Calculated properties

We ran PBE0-D3(BJ)//ωB97X-D3(BJ) on the gas-phase dissociative ionization e⁻ + Ni(OMe)2 → Ni(OMe)⁺ + OCH3 + 2 e⁻ (remark: not checked against measurements) and found that its thermochemical threshold Eth(0 K) is 11.35 eV.

When the gas-phase dissociative electron attachment e⁻ + AlMe(nBu) → Al(nBu) + CH3⁻ is calculated with CCSD(T)//ωB97X-D3(BJ) (remark: not checked against measurements), the thermochemical threshold Eth(0 K) is 1.82 eV.

We ran B2GP-PLYP-D3(BJ)//ωB97X-D3(BJ) on the gas-phase EI fragmentation pathway TaCl(OH) + e⁻ → Ta(OH) + Cl⁺ + 2e⁻ (remark: not checked against measurements; a ground state's spin is unsure; spin-contaminated) and found that its thermochemical threshold Eth(0 K) is 18.14 eV.

When the gas-phase dissociative electron attachment e⁻ + TiCl3(NHtBu) → TiCl2(NHtBu)⁻ + Cl is calculated with r2SCAN-D4//ωB97X-D3(BJ) (remark: not checked against measurements), the thermochemical threshold Eth(0 K) is 3.27 eV.